ZrCoGa5 (P4/mmm) by r²SCAN → density of states N(E) averaged over approximately EF ± 0.2 eV 0.344 states/eV per atom
tetragonal RuIr (P4/mmm) by LDA → elastic constant C13 260.9 GPa, elastic constant C33 642.0 GPa, elastic constant C44 299.4 GPa, VRH Poisson's ratio 0.235, vL (polycrystal) 6.348 km s⁻¹, transverse elastic wave velocity in the polycrystal 3.735 km s⁻¹
Al3NAs2 (Imm2) by HSE06 → computed min. direct gap 0.569 eV
TiSn (I4/mmm) by PBEsol → in-plane ρ0 × λ (⊥ c) 9.081 10⁻¹⁶ Ω m², ρ × λ parallel to the c axis 44.50 10⁻¹⁶ Ω m²
orthorhombic VRuPtAu (Pmmm), +1.5% biaxial strain in the (100) plane by r²SCAN (remark: doubtful) → net spin moment 0.06 μ_B/atom
In2GaN3 (P3m1) by r²SCAN (remark: without LO-TO splitting) → highest Γ-point phonon frequency 698 cm^-1
orthorhombic Rb2NbSeBr3Cl2 (Fmm2) by PBEsol (remark: doubtful) → mean clamped-ion dielectric constant 4.188, orientationally averaged refractive index in the long-wavelength limit 2.046
triclinic ZnHgSn2P3Sb (P1) by r²SCAN → E_form -0.09 eV atom⁻¹
rhombohedral Y2LuAlS6 (R3) by DD-RSH-CAM → computed min. direct gap 3.837 eV
orthorhombic Nb3Mo5 (Fmmm) by r²SCAN → density of states N(E) averaged over approximately EF ± 0.2 eV 0.474 states/eV per atom
W2Mo4CoRu3 (Amm2) by r2SCAN+rVV10 → computed bandgap 0.00 eV
NiGe (P213) by r²SCAN → ρ 8.556 g/cc, mean nearest-neighbour distance 2.423 Å, lattice constant a 4.672 Å, mean distance d_avg of the 13 nearest atoms from the Ni site 2.673 Å
NiAs-type ScTe (P63/mmc), +1% uniaxial strain along [1-100] by HSE06 → softest optical mode frequency at q = 0 (negative if unstable) 120.9 cm^-1
triclinic Hg2InAlI4 (P1), +1.5% biaxial strain in the (001) plane by LDA → computed min. direct gap 1.516 eV
PbTe (P63/mmc), -1.2% biaxial strain in the (11-20) plane by LC-ωPBE+SOC → computed bandgap 3.04 eV; vs measured: unstrained PbTe (phase not stated): band gap 0.29 eV (298 K, direct, at L, optical absorption)
β-MoB2 (R-3m) by r²SCAN → softest optical mode frequency at q = 0 (negative if unstable) 192.3 cm^-1